Formula	Space group	Case	Method	Remark	Result
β-Sn	I41/amd	-	SevenNet-l3i5 (machine-learned potential)	-	softest optical mode frequency at q = 0 (negative if unstable) 44.18 1/cm
Ta2NbWRu2	Cmmm, orthorhombic	+3% uniaxial strain along [001]	PET-OMAD-S (machine-learned potential)	-	softest optical mode frequency at q = 0 (negative if unstable) 102.0 1/cm
InBiSb2Se2Te4	Pm, monoclinic	-	rVV10	-	softest optical mode frequency at q = 0 (negative if unstable) 32.32 1/cm
D022 tantalum trialuminide	-	-	vdW-DF3-opt2	-	softest optical mode frequency at q = 0 (negative if unstable) 158.8 1/cm
AgCd2InSe4	I-42m, tetragonal	-	PBEsol	-	softest optical mode frequency at q = 0 (negative if unstable) 33.63 1/cm; average κL at room temperature 2.832 W/m-K; lattice thermal conductivity perpendicular to the c axis at room temperature 2.768 W/m-K; lattice thermal conductivity parallel to c (300 K) 2.960 W/m-K; Tr(κL)/3 at room temperature with zero isotopic mass variance 2.851 W/m-K
WP2	C2/m	-1.5% uniaxial strain along [100]	PBEsol	-	softest optical mode frequency at q = 0 (negative if unstable) 139.4 1/cm
Li4HF3	Pm-3m, cubic	+1.5% shear strain between [110] and [001]	PBEsol	-	softest optical mode frequency at q = 0 (negative if unstable) 233.9 1/cm; relative permittivity εr (electronic contribution, averaged over directions) 2.364; directionally averaged long-wavelength refractive index 1.538
Cu2Ni2AsP	P4mm	-	PBEsol	-	softest optical mode frequency at q = 0 (negative if unstable) 75.66 1/cm
K2Mg2SbBi	P4mm, tetragonal	-	r²SCAN	-	softest optical mode frequency at q = 0 (negative if unstable) 68.51 1/cm; average κL at room temperature 2.814 W/m-K; lattice thermal conductivity perpendicular to the c axis at room temperature 3.696 W/m-K; lattice thermal conductivity parallel to c (300 K) 1.049 W/m-K; Tr(κL)/3 at room temperature with zero isotopic mass variance 2.854 W/m-K
MgTaSb	P4/nmm, tetragonal	-	PET-OMAD-S (machine-learned potential)	-	softest optical mode frequency at q = 0 (negative if unstable) 85.92 1/cm
SnGe	C2/m	at 2 GPa	LDA	-	softest optical mode frequency at q = 0 (negative if unstable) 42.86 1/cm
MgLa2ZrO6	R-3, rhombohedral	on the lattice of MgLa2TiO6	HSE06	-	softest optical mode frequency at q = 0 (negative if unstable) -62.71 1/cm
strontium metaphosphate (SrP2O6)	C2/m, monoclinic	-	r²SCAN	doubtful: two programs disagree under PBEsol	softest optical mode frequency at q = 0 (negative if unstable) -225.3 1/cm
SiGeN2O	P1, triclinic	-	HSE06	-	softest optical mode frequency at q = 0 (negative if unstable) 152.2 1/cm
Sn3GeO8	Pmmm, orthorhombic	-	PBEsol	-	softest optical mode frequency at q = 0 (negative if unstable) 84.54 1/cm; average κL at room temperature 18.36 W/m-K; Tr(κL)/3 at room temperature with zero isotopic mass variance 18.90 W/m-K
NiCu2Sn2	P-6m2, hexagonal	-	r²SCAN	-	softest optical mode frequency at q = 0 (negative if unstable) 87.06 1/cm
CdHg5S4Te2	P3m1, trigonal	-	SevenNet-0 (machine-learned potential)	-	softest optical mode frequency at q = 0 (negative if unstable) 13.09 1/cm
Nb3Au2	I4/mmm, tetragonal	+3% uniaxial strain along [100]	PBEsol	-	softest optical mode frequency at q = 0 (negative if unstable) 91.99 1/cm
TaNiCu4	F-43m, cubic	on the lattice of TaPtCu4	HSE06	-	softest optical mode frequency at q = 0 (negative if unstable) 70.95 1/cm
Sc2Pd2ZnAu	Amm2	-	PBEsol	-	softest optical mode frequency at q = 0 (negative if unstable) 27.39 1/cm
MgTiPt6	P4/mmm, tetragonal	-	EAM (force field)	-	softest optical mode frequency at q = 0 (negative if unstable) 65.11 1/cm
Ba2YAg5S6	C2/m	-	PBEsol	-	softest optical mode frequency at q = 0 (negative if unstable) 36.16 1/cm; relative permittivity εr (electronic contribution, averaged over directions) 7.748; directionally averaged long-wavelength refractive index 2.784
Ba2P	Fm-3m, cubic	-	HSEsol	-	softest optical mode frequency at q = 0 (negative if unstable) 77.88 1/cm
TiNiIn5	P4/mmm, tetragonal	-	HSE06	-	softest optical mode frequency at q = 0 (negative if unstable) 73.81 1/cm